Calculated properties

Formula & Space group & Theory & Compression modulus [GPa] \\
\hline
Bi1 La1 Na2 Te4 & No. 10 & GGA-PBEsol & 29 \\
Hf2 Rh1 & No. 164 & SevenNet-l3i5 (machine-learned potential) & 106 \\
Rb1 Sb1 Te2 & No. 160 & PET-OMat-S (machine-learned potential) & 24 \\
ordered Cs$_{0.5}$Na$_{0.5}$AgSe & No. 164 & PET-OMAD-S (machine-learned potential) & 32 \\
Cu4 Sb10 Sn1 & No. 160 & PET-OMat-S (machine-learned potential) & 33 \\
F6 Rb2 Zr1 & No. 225 & PET-MAD-S 1.6 (machine-learned potential) & 17 \\
Sr4P2HBr & R-3m & GGA-PBEsol & 29 \\
Hf1 Nb1 Sn1 & No. 139 & GGA-PBEsol & 138 \\
Cd2 Mg2 S1 Se5 Zn2 & No. 5 & GGA-PBEsol & 56 \\
TiOs2Sn & Fm-3m & HSEsol & 281 \\
Al2 Ba1 Te4 & No. 97 & GGA-PBEsol & 26 \\
Ag1 Ba2 N1 & No. 160 & GGA-PBEsol & 34 \\
Ni2 Y1 Zn4 & No. 139 & SevenNet-l3i5 (machine-learned potential) & 100 \\
Au1 S3 Sr1 Y1 & No. 63 & GGA-PBEsol & 61 \\
BaCaPCl & R3m & GGA-PBEsol & 34 \\
Cs1 Rb1 Te1 & No. 129 & GGA-PBEsol & 11 \\